Relaxed structures from a DFT study of these cases:
- MoCl5 adsorbed on a full inhibitor layer of FC6H4NH2 (bound by FC6H4NH2 + OH* → C6H5NF* + H2O; 3.6 per nm²) on amorphous Al2O3 with 7.2 OH per nm²
- the reaction MoCl5 → MoCl4* + Cl* at a full inhibitor layer of FC6H4NH2 (bound by FC6H4NH2 + OH* → C6H5NF* + H2O; 3.6 per nm²) on amorphous Al2O3 with 7.2 OH per nm²
- the reaction [C6H5FN]* + MoCl5 → Cl* + [C6H5FN]MoCl4 at a full inhibitor layer of FC6H4NH2 (bound by FC6H4NH2 + OH* → C6H5NF* + H2O; 3.6 per nm²) on amorphous Al2O3 with 7.2 OH per nm²
- the reaction O-H* + MoCl5 → O-MoCl4* + HCl at a full inhibitor layer of FC6H4NH2 (bound by FC6H4NH2 + OH* → C6H5NF* + H2O; 3.6 per nm²) on amorphous Al2O3 with 7.2 OH per nm²
- MoCl5 adsorbed on a full inhibitor layer of FC6H4NH2 (bound by FC6H4NH2 + OH* → C6H5NF* + H2O; 3.6 per nm²), less one molecule per cell, on amorphous Al2O3 with 7.2 OH per nm²
- the reaction MoCl5 → MoCl4* + Cl* at a full inhibitor layer of FC6H4NH2 (bound by FC6H4NH2 + OH* → C6H5NF* + H2O; 3.6 per nm²), less one molecule per cell, on amorphous Al2O3 with 7.2 OH per nm²
- the reaction [C6H5FN]* + MoCl5 → Cl* + [C6H5FN]MoCl4 at a full inhibitor layer of FC6H4NH2 (bound by FC6H4NH2 + OH* → C6H5NF* + H2O; 3.6 per nm²), less one molecule per cell, on amorphous Al2O3 with 7.2 OH per nm²
- the reaction O-H* + MoCl5 → O-MoCl4* + HCl at a full inhibitor layer of FC6H4NH2 (bound by FC6H4NH2 + OH* → C6H5NF* + H2O; 3.6 per nm²), less one molecule per cell, on amorphous Al2O3 with 7.2 OH per nm²

They can include metastable forms and reference structures, such as a clean host or a free molecule. Learned potentials proposed many of the starting structures, and made any amorphous part.

A slab (Al36C24Cl5F4H30MoN4O57, net moment 1 μB), relaxed in r2SCAN+rVV10 with the first 52 atoms held:
161
Lattice="10.3634 0 0 -0.0736 10.699 0 0 0 32.5" pbc="T T F"
H 0.559 4.656 6
H 9.607 0.713 6.199
H 5.632 10.403 6.731
O 0.467 5.129 6.829
O 9.748 10.666 6.761
H 9.216 6.821 7.071
O 5.081 10.394 7.52
H 5.85 3.325 7.611
H 1.074 0.032 7.696
O 8.667 6.339 7.703
O 9.895 2.857 7.856
O 7.309 9.059 7.923
O 7.394 1.112 8.008
O 5.21 2.731 8.013
O 2.407 3.369 8.13
Al 9.449 4.684 8.081
Al 1.776 5.05 8.104
O 2.843 6.349 8.106
Al 8.641 10.293 8.097
O 1.708 0.529 8.281
Al 1.059 2.227 8.485
Al 5.694 1.061 8.626
O 7.882 4.029 8.639
O 9.609 8.793 8.656
Al 8.473 2.212 8.85
Al 5.698 9.097 8.78
Al 8.071 7.672 8.858
O 3.776 9.044 9.201
Al 3.864 3.176 9.336
O 0.419 4.942 9.326
O 9.387 0.712 9.424
Al 3.141 7.388 9.432
O 4.031 1.361 9.509
O 6.329 7.542 9.528
Al 2.936 10.63 9.5
O 5.972 10.427 9.972
Al 6.879 4.149 10.114
O 0.801 2.328 10.245
O 5.134 4.168 10.174
Al 10.305 8.272 10.16
O 1.593 7.613 10.329
O 9.011 7.104 10.36
O 7.605 2.534 10.503
O 2.728 4.054 10.619
Al 0.226 0.58 10.739
O 4.096 6.629 10.674
Al 0.954 4.024 10.781
O 1.936 10.629 10.955
O 7.274 5.504 11.122
Al 5.875 6.843 11.183
O 9.971 9.604 11.252
Al 4.009 4.947 11.604
Al 5.879 10.097 11.624
Al 8.908 5.954 11.717
O 10.021 4.516 11.924
Al 8.036 1.83 12.065
Al 1.991 7.233 12.126
O 9.724 1.301 12.213
O 6.396 8.45 12.168
O 4.415 10.545 12.528
O 6.877 0.572 12.571
O 5.269 5.948 12.599
O 0.233 7.377 12.613
O 4.525 3.567 12.705
O 2.519 5.648 12.699
Al 2.542 10.371 12.7
Al 10.111 9.079 12.907
O 2.766 8.527 13.078
O 2.258 1.457 13.205
O 7.659 3.144 13.152
O 8.578 5.935 13.515
O 0.879 10.205 13.532
Al 0.366 1.174 13.726
Al 3.509 2.537 13.687
Al 6.028 3.423 13.702
Al 9.621 4.283 13.766
Al 7.104 8.487 13.827
Al 5.533 0.38 13.914
O 8.84 8.601 14.022
Al 5.15 6.185 14.28
O 5.121 1.998 14.427
O 0.131 2.814 14.409
O 0.472 5.387 14.453
Al 10.043 6.986 14.521
Al 2.212 5.426 14.559
O 2.596 3.649 14.716
H 1.656 3.286 14.755
O 6.508 7.163 14.773
O 6.578 9.946 14.754
O 6.022 4.737 14.893
O 3.59 6.584 14.922
O 9.41 0.745 14.997
Al 2.729 8.232 15.015
Al 7.635 5.626 15.077
O 1.087 7.782 15.19
Cl 3.536 10.401 15.23
O 8.597 4.139 15.34
Al 9.114 2.479 15.668
Al 7.925 10.678 15.663
O 7.422 1.68 15.953
N 8.809 6.713 16.141
H 6.556 2.022 16.187
H 8.464 7.668 16.238
H 4.502 4.764 16.603
H 0.931 4.919 16.714
N 1.864 5.33 16.682
H 6.264 8.29 16.773
H 1.678 6.312 16.909
O 3.282 8.294 16.876
H 3.566 7.427 17.187
N 8.274 9.932 17.312
H 0.556 2.391 17.386
N 9.903 2.391 17.385
C 4.033 4.536 17.548
C 9.2 6.352 17.477
H 0.218 7.973 17.642
Cl 1.221 10.358 17.601
C 2.669 4.732 17.725
H 7.866 4.678 17.653
H 9.087 10.372 17.735
C 6.608 8.263 17.798
Cl 5.035 0.235 18.134
H 7.335 2.14 18.137
C 8.578 5.312 18.168
C 10.104 7.159 18.176
C 7.637 9.134 18.213
H 5.345 6.62 18.366
H 5.875 3.89 18.48
C 9.442 2.088 18.623
C 4.806 4.027 18.586
Mo 3.141 9.641 18.563
C 6.079 7.349 18.677
C 8.058 1.97 18.916
C 2.076 4.367 18.931
H 1.008 4.494 19.058
H 1.05 1.892 19.5
C 8.82 5.092 19.52
C -0.014 6.959 19.527
C 8.024 9.124 19.572
C -0.013 1.848 19.693
C 4.198 3.718 19.787
Cl 3.203 7.737 19.792
H 8.824 9.782 19.892
C 2.836 3.863 19.975
C 6.501 7.353 20.002
H 8.303 4.316 20.069
H 0.642 7.611 20.085
C 7.612 1.629 20.176
C 9.698 5.931 20.177
H 6.556 1.528 20.389
Cl 2.864 0.202 20.514
C 7.445 8.252 20.472
F 4.949 3.258 20.798
F 5.994 6.438 20.838
H 2.389 3.589 20.922
C 9.912 1.52 20.956
C 8.544 1.414 21.183
F 9.914 5.748 21.493
H 7.747 8.223 21.511
H 0.252 1.318 21.754
F 8.115 1.073 22.403

A slab (Al36C24Cl4F4H29MoN4O57, net moment 1 μB), relaxed in r2SCAN+rVV10 with the first 52 atoms held:
159
Lattice="10.3634 0 0 -0.0736 10.699 0 0 0 32.5" pbc="T T F"
H 0.559 4.656 6
H 9.607 0.713 6.199
H 5.632 10.403 6.731
O 0.467 5.129 6.829
O 9.748 10.666 6.761
H 9.216 6.821 7.071
O 5.081 10.394 7.52
H 5.85 3.325 7.611
H 1.074 0.032 7.696
O 8.667 6.339 7.703
O 9.895 2.857 7.856
O 7.309 9.059 7.923
O 7.394 1.112 8.008
O 5.21 2.731 8.013
O 2.407 3.369 8.13
Al 9.449 4.684 8.081
Al 1.776 5.05 8.104
O 2.843 6.349 8.106
Al 8.641 10.293 8.097
O 1.708 0.529 8.281
Al 1.059 2.227 8.485
Al 5.694 1.061 8.626
O 7.882 4.029 8.639
O 9.609 8.793 8.656
Al 8.473 2.212 8.85
Al 5.698 9.097 8.78
Al 8.071 7.672 8.858
O 3.776 9.044 9.201
Al 3.864 3.176 9.336
O 0.419 4.942 9.326
O 9.387 0.712 9.424
Al 3.141 7.388 9.432
O 4.031 1.361 9.509
O 6.329 7.542 9.528
Al 2.936 10.63 9.5
O 5.972 10.427 9.972
Al 6.879 4.149 10.114
O 0.801 2.328 10.245
O 5.134 4.168 10.174
Al 10.305 8.272 10.16
O 1.593 7.613 10.329
O 9.011 7.104 10.36
O 7.605 2.534 10.503
O 2.728 4.054 10.619
Al 0.226 0.58 10.739
O 4.096 6.629 10.674
Al 0.954 4.024 10.781
O 1.936 10.629 10.955
O 7.274 5.504 11.122
Al 5.875 6.843 11.183
O 9.971 9.604 11.252
Al 4.009 4.947 11.604
Al 5.912 10.079 11.616
Al 8.919 5.941 11.738
O 10.01 4.465 11.94
Al 1.925 7.156 12.044
Al 8.056 1.859 12.073
O 9.76 1.342 12.199
O 6.406 8.444 12.17
O 4.45 10.576 12.51
O 6.933 0.564 12.553
O 5.246 5.971 12.611
O 0.179 7.327 12.567
O 4.598 3.55 12.683
O 2.502 5.65 12.737
Al 2.61 10.399 12.734
O 2.675 8.543 12.811
Al 10.119 9.081 12.908
O 2.323 1.566 13.233
O 7.705 3.176 13.177
O 8.562 5.882 13.544
Al 0.557 1.332 13.559
O 0.824 10.295 13.585
Al 5.61 0.419 13.845
Al 3.571 2.647 13.76
Al 6.064 3.429 13.77
Al 9.483 4.147 13.843
Al 7.101 8.501 13.854
O 8.845 8.578 13.977
Al 5.142 6.201 14.301
O 5.124 1.966 14.452
O 0.422 5.227 14.477
Al 9.997 6.872 14.455
O 10.194 2.536 14.559
Al 2.144 5.609 14.64
Al 2.727 8.309 14.598
O 6.376 9.863 14.744
O 3.294 10.001 14.719
O 3.006 3.961 14.833
O 6.517 7.164 14.795
O 6.001 4.76 14.914
O 3.627 6.795 14.914
O 1.211 7.57 14.979
Al 7.599 5.664 15.142
O 8.507 4.162 15.463
H 2.933 10.487 15.474
O 7.987 1.202 15.73
H 3.034 3.701 15.767
Al 9.009 2.553 15.973
N 8.823 6.819 16.1
H 8.446 7.77 16.13
Al 7.078 10.537 16.269
Cl 2.578 1.71 16.723
N 1.838 5.495 16.747
H 0.982 4.94 16.792
H 1.514 6.458 16.84
O 5.502 0.008 16.988
H 4.337 6.336 17.278
C 9.119 6.575 17.486
N 7.895 9.507 17.539
H 0.405 0.346 17.634
H 0.414 7.936 17.553
N 9.602 2.774 17.694
Cl 2.872 9.316 17.707
H 8.844 9.814 17.733
H 7.413 5.292 17.798
H 5.531 8.296 17.784
C 2.645 5.174 17.903
Mo 4.244 0.692 17.977
H 9.271 3.677 18.022
C 3.922 5.699 18.049
Cl 5.469 2.658 18.061
C 10.154 7.257 18.128
C 8.26 5.795 18.26
C 0.233 0.749 18.627
C 6.014 8.521 18.727
C 7.286 9.113 18.727
C 9.966 1.995 18.776
H 1.108 3.97 18.782
C 2.105 4.372 18.905
C 4.652 5.411 19.193
H 5.653 5.794 19.326
C 0.012 7.108 19.491
C 8.439 5.666 19.633
H 1.165 9.815 19.6
C 0.717 0.052 19.727
H 4.349 7.861 19.921
C 5.354 8.257 19.917
H 0.827 7.613 19.994
C 7.903 9.348 19.971
H 8.88 9.811 19.993
C 9.79 2.466 20.093
C 2.825 4.084 20.055
Cl 4.121 0.563 20.216
H 9.287 3.413 20.245
C 4.095 4.616 20.174
H 7.755 5.087 20.242
C 9.511 6.311 20.221
H 2.41 3.457 20.835
C 0.549 0.571 20.995
C 5.995 8.505 21.116
C 10.255 1.771 21.197
C 7.275 9.035 21.161
F 4.832 4.33 21.261
F 9.707 6.175 21.541
H 7.752 9.22 22.115
F 0.953 10.583 22.054
H 10.117 2.156 22.2
F 5.359 8.226 22.264

A slab (Al36C24Cl5F4H30MoN4O57, net moment 1 μB), relaxed in r2SCAN+rVV10 with the first 52 atoms held:
161
Lattice="10.3634 0 0 -0.0736 10.699 0 0 0 32.5" pbc="T T F"
H 0.559 4.656 6
H 9.607 0.713 6.199
H 5.632 10.403 6.731
O 0.467 5.129 6.829
O 9.748 10.666 6.761
H 9.216 6.821 7.071
O 5.081 10.394 7.52
H 5.85 3.325 7.611
H 1.074 0.032 7.696
O 8.667 6.339 7.703
O 9.895 2.857 7.856
O 7.309 9.059 7.923
O 7.394 1.112 8.008
O 5.21 2.731 8.013
O 2.407 3.369 8.13
Al 9.449 4.684 8.081
Al 1.776 5.05 8.104
O 2.843 6.349 8.106
Al 8.641 10.293 8.097
O 1.708 0.529 8.281
Al 1.059 2.227 8.485
Al 5.694 1.061 8.626
O 7.882 4.029 8.639
O 9.609 8.793 8.656
Al 8.473 2.212 8.85
Al 5.698 9.097 8.78
Al 8.071 7.672 8.858
O 3.776 9.044 9.201
Al 3.864 3.176 9.336
O 0.419 4.942 9.326
O 9.387 0.712 9.424
Al 3.141 7.388 9.432
O 4.031 1.361 9.509
O 6.329 7.542 9.528
Al 2.936 10.63 9.5
O 5.972 10.427 9.972
Al 6.879 4.149 10.114
O 0.801 2.328 10.245
O 5.134 4.168 10.174
Al 10.305 8.272 10.16
O 1.593 7.613 10.329
O 9.011 7.104 10.36
O 7.605 2.534 10.503
O 2.728 4.054 10.619
Al 0.226 0.58 10.739
O 4.096 6.629 10.674
Al 0.954 4.024 10.781
O 1.936 10.629 10.955
O 7.274 5.504 11.122
Al 5.875 6.843 11.183
O 9.971 9.604 11.252
Al 4.009 4.947 11.604
Al 8.909 5.926 11.728
Al 5.926 10.147 11.715
O 10.022 4.467 11.932
Al 8.086 1.792 12.048
Al 1.946 7.149 12.034
O 9.826 1.347 12.2
O 6.369 8.423 12.184
O 7.166 0.426 12.467
O 5.244 5.96 12.594
O 0.222 7.334 12.582
Al 2.588 10.356 12.62
O 4.596 3.574 12.675
O 2.509 5.636 12.715
O 4.431 10.489 12.744
O 2.709 8.525 12.855
Al 10.096 9.073 12.907
O 2.349 1.427 13.197
O 7.748 3.11 13.184
O 8.592 5.831 13.542
Al 0.572 1.253 13.555
Al 3.574 2.565 13.625
O 0.87 10.221 13.593
Al 6.078 3.3 13.727
Al 9.53 4.129 13.802
Al 7.117 8.507 13.84
O 8.869 8.498 13.983
O 5.062 1.901 14.341
Al 5.21 6.153 14.279
Al 10.031 6.884 14.44
Al 5.08 0.111 14.501
O 0.041 2.589 14.519
O 0.45 5.247 14.46
Al 2.193 5.456 14.59
Al 2.738 8.179 14.599
O 2.652 3.655 14.685
O 6.574 7.111 14.781
O 6.468 9.829 14.797
H 1.776 3.264 14.903
O 6.049 4.676 14.861
O 3.639 6.653 14.885
Al 7.651 5.574 15.124
O 1.193 7.628 15.075
O 3.498 9.742 15.131
O 8.598 4.068 15.452
O 8.616 0.849 15.648
Al 9.183 2.462 15.949
H 3.358 10.022 16.045
N 8.847 6.755 16.11
H 8.441 7.687 16.069
Al 7.175 0.108 16.223
O 5.4 0.472 16.345
H 0.915 0.37 16.648
N 1.936 5.335 16.646
H 1.161 4.669 16.703
H 4.654 4.851 16.65
H 1.482 6.237 16.809
H 5.111 1.238 16.858
N 10.332 2.725 17.445
H 0.161 8.378 17.373
C 9.301 6.619 17.46
C 4.19 4.879 17.626
C 1.172 0.645 17.668
Cl 7.318 2.394 17.697
H 4.708 9.462 17.667
C 2.824 5.07 17.767
H 8.135 4.865 17.895
N 7.325 9.98 17.94
H 10.025 3.518 18.004
C 10.156 7.582 18.013
H 2.12 9.506 18.107
H 8.313 9.823 18.146
C 0.697 1.879 18.195
C 8.816 5.609 18.292
C 5.169 8.905 18.468
C 1.8 10.476 18.471
C 6.563 9.018 18.649
H 6.041 4.52 18.685
C 4.976 4.687 18.757
C 2.249 5.01 19.03
Cl 4.733 1.408 19.145
H 1.181 5.131 19.115
H 3.345 8.075 19.268
C 0.144 7.544 19.358
C 4.418 8.166 19.354
C 0.985 2.181 19.557
C 9.159 5.555 19.64
C 7.179 8.219 19.631
Mo 6.92 0.658 19.703
H 8.25 8.255 19.735
C 2.123 0.122 19.804
H 0.776 8.298 19.808
H 0.572 3.088 19.98
C 4.376 4.657 20.002
Cl 9.161 0.049 20.149
C 3.013 4.799 20.163
C 9.997 6.529 20.15
C 1.705 1.326 20.347
H 8.757 4.778 20.281
C 5.049 7.582 20.442
C 6.429 7.509 20.54
F 2.623 9.927 20.611
Cl 7.425 2.602 20.852
F 5.133 4.5 21.092
H 2.575 4.766 21.153
H 1.902 1.534 21.39
F -0.023 6.483 21.448
H 6.886 6.967 21.358
F 4.297 7.076 21.417
Cl 5.99 10.453 21.615

A slab (Al36C18ClF3H25N3O57), relaxed in r2SCAN+rVV10 with the first 52 atoms held:
143
Lattice="10.3634 0 0 -0.0736 10.699 0 0 0 32.5" pbc="T T F"
H 0.559 4.656 6
H 9.607 0.713 6.199
H 5.632 10.403 6.731
O 0.467 5.129 6.829
O 9.748 10.666 6.761
H 9.216 6.821 7.071
O 5.081 10.394 7.52
H 5.85 3.325 7.611
H 1.074 0.032 7.696
O 8.667 6.339 7.703
O 9.895 2.857 7.856
O 7.309 9.059 7.923
O 7.394 1.112 8.008
O 5.21 2.731 8.013
O 2.407 3.369 8.13
Al 9.449 4.684 8.081
Al 1.776 5.05 8.104
O 2.843 6.349 8.106
Al 8.641 10.293 8.097
O 1.708 0.529 8.281
Al 1.059 2.227 8.485
Al 5.694 1.061 8.626
O 7.882 4.029 8.639
O 9.609 8.793 8.656
Al 8.473 2.212 8.85
Al 5.698 9.097 8.78
Al 8.071 7.672 8.858
O 3.776 9.044 9.201
Al 3.864 3.176 9.336
O 0.419 4.942 9.326
O 9.387 0.712 9.424
Al 3.141 7.388 9.432
O 4.031 1.361 9.509
O 6.329 7.542 9.528
Al 2.936 10.63 9.5
O 5.972 10.427 9.972
Al 6.879 4.149 10.114
O 0.801 2.328 10.245
O 5.134 4.168 10.174
Al 10.305 8.272 10.16
O 1.593 7.613 10.329
O 9.011 7.104 10.36
O 7.605 2.534 10.503
O 2.728 4.054 10.619
Al 0.226 0.58 10.739
O 4.096 6.629 10.674
Al 0.954 4.024 10.781
O 1.936 10.629 10.955
O 7.274 5.504 11.122
Al 5.875 6.843 11.183
O 9.971 9.604 11.252
Al 4.009 4.947 11.604
Al 8.909 5.925 11.726
Al 5.937 10.153 11.719
O 10.01 4.458 11.927
Al 8.094 1.802 12.044
Al 1.937 7.154 12.032
O 9.832 1.347 12.195
O 6.377 8.424 12.181
O 7.173 0.441 12.468
O 5.245 5.956 12.595
O 0.207 7.327 12.575
Al 2.604 10.363 12.613
O 4.611 3.562 12.689
O 2.497 5.649 12.713
O 4.44 10.507 12.743
O 2.714 8.537 12.835
Al 10.095 9.065 12.902
O 2.361 1.433 13.199
O 7.757 3.116 13.187
Al 0.598 1.256 13.534
O 8.577 5.831 13.538
O 0.867 10.217 13.598
Al 3.565 2.591 13.653
Al 6.086 3.285 13.761
Al 9.475 4.111 13.794
Al 7.119 8.483 13.839
O 8.874 8.514 13.996
Al 5.216 6.123 14.287
O 5.036 1.906 14.409
Al 10.011 6.848 14.44
Al 5.074 0.113 14.511
O 10.338 2.53 14.516
O 0.413 5.194 14.475
Al 2.138 5.538 14.602
Al 2.789 8.174 14.571
O 2.618 3.7 14.662
O 6.573 7.101 14.782
O 6.458 9.83 14.757
H 1.744 3.319 14.888
O 6.05 4.662 14.885
O 3.666 6.655 14.881
O 1.27 7.488 15.001
O 3.533 9.735 15.123
Al 7.64 5.588 15.15
O 8.572 4.086 15.477
O 8.208 1.197 15.989
Al 9.241 2.549 15.991
H 3.361 10.007 16.042
N 8.869 6.734 16.112
H 8.454 7.662 16.19
H 0.501 0.231 16.346
Al 7.05 10.635 16.261
O 5.399 0.464 16.447
H 5.249 1.39 16.662
N 2.11 5.284 16.716
H 1.422 4.542 16.87
H 1.684 6.134 17.085
C 1.068 0.458 17.245
H 1.992 9.241 17.246
H 3.056 2.858 17.272
H 0.212 8.301 17.322
N 0.025 2.651 17.438
C 3.321 4.982 17.424
C 9.444 6.499 17.4
C 3.691 3.657 17.632
H 3.848 7.043 17.748
C 1.884 10.204 17.735
Cl 7.546 9.252 17.8
C 0.84 1.66 17.943
H 8.308 4.741 17.865
C 4.133 6.008 17.901
C -0.017 7.432 17.92
H 10.261 3.394 18.112
C 9.059 5.438 18.212
C 4.839 3.353 18.352
H 5.105 2.33 18.596
C 5.3 5.719 18.6
C 5.617 4.391 18.827
C 2.557 10.43 18.92
H 5.93 6.509 18.989
C 1.519 1.825 19.169
C 0.548 7.279 19.178
F 3.413 9.487 19.378
C 9.61 5.265 19.48
F 6.707 4.09 19.564
H 1.245 8.003 19.581
C 2.409 0.881 19.656
H 1.355 2.736 19.736
C 0.184 6.175 19.93
H 9.293 4.451 20.12
H 2.927 1.031 20.594
F 0.729 6.003 21.148

A molecule (C6Cl4FH5MoN, net moment 1 μB), relaxed in r2SCAN+rVV10:
18
C6Cl4FH5MoN
N 0.651 1.255 0.006
C -0.231 0.178 0.145
C 0.221 -1.108 0.452
C -0.684 -2.143 0.611
C -2.035 -1.878 0.463
F -2.912 -2.882 0.614
C -2.515 -0.611 0.177
C -1.605 0.42 0.024
H 0.233 2.134 0.303
H 1.278 -1.287 0.589
H -0.358 -3.144 0.858
H -3.58 -0.447 0.077
H -1.953 1.419 -0.21
Mo 2.401 1.535 -0.694
Cl 2.308 3.638 0.317
Cl 2.382 -0.483 -1.815
Cl 2.461 2.589 -2.711
Cl 3.939 0.816 0.795

A slab (Al36C18Cl5F3H26MoN3O58, net moment 1 μB), relaxed in r2SCAN+rVV10 with the first 52 atoms held:
150
Lattice="10.3634 0 0 -0.0736 10.699 0 0 0 30" pbc="T T F"
H 0.559 4.656 6
H 9.607 0.713 6.199
H 5.632 10.403 6.731
O 0.467 5.129 6.829
O 9.748 10.666 6.761
H 9.216 6.821 7.071
O 5.081 10.394 7.52
H 5.85 3.325 7.611
H 1.074 0.032 7.696
O 8.667 6.339 7.703
O 9.895 2.857 7.856
O 7.309 9.059 7.923
O 7.394 1.112 8.008
O 5.21 2.731 8.013
O 2.407 3.369 8.13
Al 9.449 4.684 8.081
Al 1.776 5.05 8.104
O 2.843 6.349 8.106
Al 8.641 10.293 8.097
O 1.708 0.529 8.281
Al 1.059 2.227 8.485
Al 5.694 1.061 8.626
O 7.882 4.029 8.639
O 9.609 8.793 8.656
Al 8.473 2.212 8.85
Al 5.698 9.097 8.78
Al 8.071 7.672 8.858
O 3.776 9.044 9.201
Al 3.864 3.176 9.336
O 0.419 4.942 9.326
O 9.387 0.712 9.424
Al 3.141 7.388 9.432
O 4.031 1.361 9.509
O 6.329 7.542 9.528
Al 2.936 10.63 9.5
O 5.972 10.427 9.972
Al 6.879 4.149 10.114
O 0.801 2.328 10.245
O 5.134 4.168 10.174
Al 10.305 8.272 10.16
O 1.593 7.613 10.329
O 9.011 7.104 10.36
O 7.605 2.534 10.503
O 2.728 4.054 10.619
Al 0.226 0.58 10.739
O 4.096 6.629 10.674
Al 0.954 4.024 10.781
O 1.936 10.629 10.955
O 7.274 5.504 11.122
Al 5.875 6.843 11.183
O 9.971 9.604 11.252
Al 4.009 4.947 11.604
Al 8.9 5.933 11.707
Al 5.915 10.134 11.658
O 10.046 4.526 11.927
Al 8.054 1.806 12.076
Al 1.979 7.203 12.055
O 9.768 1.283 12.227
O 6.403 8.45 12.206
O 6.952 0.539 12.564
O 5.267 5.958 12.6
O 0.251 7.393 12.614
Al 2.553 10.409 12.626
O 4.409 10.545 12.555
O 4.572 3.536 12.745
O 2.531 5.681 12.715
O 2.788 8.563 12.842
Al 10.121 9.103 12.895
O 7.697 3.094 13.208
O 2.319 1.407 13.318
O 8.62 5.908 13.502
O 0.933 10.175 13.549
Al 0.405 1.168 13.75
Al 3.523 2.564 13.748
Al 6.055 3.288 13.782
Al 9.66 4.284 13.782
Al 7.142 8.487 13.866
O 8.895 8.609 14.042
Al 5.293 0.159 14.125
Al 5.237 6.144 14.295
O 0.167 2.825 14.366
O 5.051 1.866 14.505
O 0.496 5.387 14.518
Al 10.108 7.009 14.468
Al 2.236 5.573 14.613
Al 2.862 8.288 14.601
H 1.648 3.392 14.71
O 2.593 3.747 14.677
O 6.606 7.121 14.811
O 6.623 9.956 14.777
O 6.087 4.689 14.877
O 3.704 6.711 14.882
O 9.486 0.764 15.032
O 3.901 9.746 15.01
Al 7.694 5.609 15.068
O 1.318 7.673 15.076
O 8.652 4.143 15.409
Al 9.225 2.494 15.735
Al 7.999 10.678 15.67
O 8.956 6.71 15.972
H 4.059 9.767 15.993
O 7.553 1.633 16.161
H 6.8 1.982 16.645
H 9.474 6.176 16.589
N 2.281 5.389 16.764
H 8.475 8.524 16.763
H 1.463 4.84 17.028
H 2.138 6.326 17.136
N 8.28 9.482 17.064
H 2.709 2.795 17.197
Cl 1.564 10.337 17.176
C 3.463 4.801 17.335
N 10.14 2.426 17.357
H 0.272 1.552 17.503
C 3.55 3.419 17.477
H 4.477 6.684 17.607
C 4.538 5.606 17.702
H 8.907 4.742 17.783
Cl 4.6 9.391 17.887
C 4.703 2.83 17.983
H 4.773 1.757 18.126
C 5.69 5.03 18.223
C 5.749 3.656 18.349
C 10.326 3.262 18.421
C 7.934 9.535 18.365
H 8.046 0.995 18.515
C 9.656 4.504 18.529
H 6.522 5.64 18.555
H 7.874 7.397 18.578
F 6.874 3.096 18.86
C 7.808 0.074 19.03
C 7.72 8.337 19.096
Mo 2.484 9.665 19.16
H 1.353 1.954 19.43
C 0.849 2.912 19.468
C 9.881 5.349 19.604
Cl 2.531 7.458 19.638
H 9.381 6.305 19.701
C 7.357 0.107 20.326
Cl 0.465 9.972 20.277
C 7.273 8.364 20.394
Cl 3.664 0.417 20.496
C 1.07 3.746 20.545
C 0.404 4.961 20.598
H 7.201 1.044 20.845
H 7.081 7.46 20.956
C 7.047 9.604 20.988
H 1.746 3.463 21.341
F 0.607 5.776 21.643
F 6.603 9.639 22.244
